amorphous In-Ga oxide (In:Ga = 1:1), O atom (bonded to 1 In and 2 Ga; 3.60 Å from the defect) at interstitial H (charge -1; as a hydroxyl; nearest metals In at 2.4 Å, Ga at 2.6 Å, In at 2.8 Å, Ga at 3.1 Å and Ga at 3.3 Å); DFT-r2SCAN (remark: not checked against measurements; a learned potential made the glass; metals trap two of the electrons, and in HSE06 such forms are almost never as stable as charge +1; without the cell's charged background, about 0.2 eV higher per unit of positive charge; with the core hole its sign may differ); O 1s binding energy shift without final-state effects, relative to the O average in the defect-free film: -0.08 eV; initial-state chemical shift of the O 1s XPS binding energy from the same atom's defect-free value: 0.35 eV
gaseous BF2(OH), name: difluoro(hydroxy)borane; binary-encounter-Bethe (BEB) theory on G0W0 levels//ωB97X-D3(BJ) (remark: not checked against measurements); total electron impact ionisation cross-section at 15 eV: 0.0411 Å²; total electron impact ionisation cross-section at 20 eV: 0.696 Å²; total electron impact ionisation cross-section at 30 eV: 2.42 Å²; total electron impact ionisation cross-section at 50 eV: 4.34 Å²; total electron impact ionisation cross-section at 70 eV: 5.16 Å²; total electron impact ionisation cross-section at 100 eV: 5.53 Å²
a-GaZnO (Ga:Zn = 1:5), Zn atom (with a share of the trapped electrons; neighbours O at 1.95, 1.97 and 2.06 Å; nearest metal Zn at 2.52 Å; 4.14 Å from the defect) at interstitial H (charge -1; as a hydroxyl; nearest metals Zn at 2.3 Å, Zn at 2.4 Å, Zn at 2.6 Å, Ga at 2.6 Å and Zn at 2.6 Å); r²SCAN ΔSCF (remark: not checked against measurements; a learned potential made the glass; metals trap two of the electrons, and in HSE06 such forms are almost never as stable as charge +1; includes a lasting rearrangement of the glass; without the cell's charged background, about 0.2 eV higher per unit of positive charge); zinc 2p core-level binding energy minus its mean value in the film without defects: 0.16 eV
defective SrZrO<sub>3</sub> in the perovskite structure with 1 O vacancy and 1 Zr-site Zn per 8 f.u., lowest arrangement found, stress-free, space group P1, pseudocubic axes a ≤ b ≤ c; DFT-PBEsol (remark: the same calculation in r2SCAN+rVV10 missed its lab check; the cell is polar, so this may be a frozen ferroelectric's response); frequency of the a-polarised soft phonon: 124 cm⁻¹; soft phonon frequency for polarization along b: 207 cm⁻¹; soft-mode frequency along the c axis: 207 cm⁻¹; soft-mode share of the a-axis lattice permittivity: 0.06; relative weight of the soft mode in the phonon part of the permittivity (E ∥ b): 0.23; fractional soft-mode contribution to ε<sub>ion</sub> along c: 0.13